According to r2SCAN+U, Rb$_2$TlNpBr$_6$ (space group #14) has a Np 5f orbital occupancy per atom of 4.2, a band center ε_5f − E$_{VBM}$ of occupied Np states of -0.37 eV, a Br 4p orbital occupancy per atom of 5.5 and a band center ε_4p − E$_{VBM}$ of occupied Br states of -2.38 eV.

According to r2SCAN+rVV10, C8H16CuN8Pt (space group P-1) has a Cu 3d orbital occupancy per atom of 9.3, a band center ε_3d − E$_{VBM}$ of occupied Cu states of -2.22 eV, a Pt 5d orbital occupancy per atom of 8.6, a band center ε_5d − E$_{VBM}$ of occupied Pt states of -3.52 eV, a C 2p orbital occupancy per atom of 2.7 and a band center ε_2p − E$_{VBM}$ of occupied C states of -5.29 eV.